{"compound": "InF3 surface with (01-12) orientation", "system": "ligand transfer F* + SiCl3(CH3) → Cl* + SiFCl2(CH3), which hands Cl to a top In atom (originally bonded to 6 F), surface unit cell of 1.17 nm²", "method": "HSE06-D3(BJ)//r²SCAN+rVV10", "remark": "r2SCAN+rVV10 missed its lab check on barriers; a more strongly bound state lies off this path", "overall energy barrier, desorption included (largest energy rise from any state to any later state) [eV]": 0.34}
{"compound": "beta-Si3N4 (0001) surface bearing 6.0 NH2 and 6.0 NH per nm²", "system": "etch step (*N)2(*NH)SiF + HF(g) + HF(g) → (*N)(*NH)SiF2 + *NH + HF(g) (HF breaking the Si-N back bond (to *N), with a second HF as the proton's relay), surface unit cell of 1.50 nm²", "method": "r²SCAN+rVV10", "remark": "this method missed its lab check on barriers; a barrierless path may exist; a better way to the gas may need less; a higher saddle may lie on the way; the saddle covers only part of the step", "overall energy barrier, desorption included (largest energy rise from any state to any later state) [eV]": 1.73}
{"compound": "fluorinated bixbyite In2O3(111) with 3.4 F/nm²", "system": "ligand transfer F* + Hacac → acac* + HF, which hands acac to a top In atom (originally bonded to 3 O and 3 F), surface unit cell of 1.78 nm²", "method": "RPBE//r²SCAN+rVV10", "remark": "r2SCAN+rVV10 missed its lab check on barriers; a barrierless path may exist; a higher saddle may lie on the way; a more strongly bound state lies off this path; no saddle was found; the barrier may be largely the molecule's release from another site; the ligand ends on another atom; the reagent may bind far more strongly at the surface's O", "overall energy barrier, desorption included (largest energy rise from any state to any later state) [eV]": 0.62}
{"compound": "Ge(110), with one H on each top Ge atom", "system": "etch step (*Ge)(*GeH)2GeH + F(g) → (*Ge)(*GeH)2Ge• + HF(g) (F• taking H), 1.36 nm² cell", "method": "rev-vdW-DF2//r²SCAN+rVV10", "remark": "r2SCAN+rVV10 missed its lab check on barriers; a lower path may exist; no saddle was found; semilocal DFT tends to lower or remove radicals' barriers", "overall energy barrier, desorption included (largest energy rise from any state to any later state) [eV]": 0.19}